Calculated properties

[GGA-PBEsol] BaZrSb2O8 in P-3m1, on the lattice of BaZrP2O8 (remark: without LO-TO splitting): ω_max(Γ) = 1071 1/cm
[r²SCAN] MgCd3Se2Te2 in Cmm2: min. optical phonon freq. at Γ (imag. as negative) = 38.24 1/cm, lattice thermal conductivity (κxx + κyy + κzz)/3 at 300 K = 4.159 W/mK, κl,avg (300 K, no isotope scattering) = 4.233 W/mK
[BLYP] Nb2CSb MAX phase in P63/mmc: density of electronic states g(E) within roughly 0.2 eV on either side of the Fermi level = 0.611 states/eV per atom
[HSE] KVTe3 in C2221: computed band gap = 0.0 eV
[GGA-PBEsol] CrPt4 in I4/m (remark: not the ground state): elastic constant C13 = 204.3 GPa, elastic constant C33 = 360.5 GPa, elastic constant C44 = 145.8 GPa, largest single-site spin moment (m_max) = 1.438 μ_B, polycrystalline Poisson's ratio ν (Hill average) = 0.307, aggregate compressional wave velocity VP = 4.644 km/s
[GGA-PBEsol] Ag2ZnGeS4 in Pc (remark: doubtful): static k value = 10
[LDA (VWN)] HfCoP in P-6m2: density of electronic states g(E) within roughly 0.2 eV on either side of the Fermi level = 0.571 states/eV per atom, average band velocity magnitude at EF = 3.855 10⁵ m/s
[DFT-LDA] Nb3C2 in P-3m1: density of electronic states g(E) within roughly 0.2 eV on either side of the Fermi level = 0.548 states/eV per atom
[GGA-PBEsol] K3RbLi2Bi2 in Pm: formation enthalpy = -0.4 eV per atom
[EAM (force field)] Mo6PtAg in Pm-3: K0 = 237 GPa
[GGA-PBEsol] Pt6InGe in I-42m: computed band gap = 0.0 eV
[PET-MAD-S 1.6 (machine-learned potential)] CdBe4SSe4 in I-4m2: average volume per atom = 19 Å^3/atom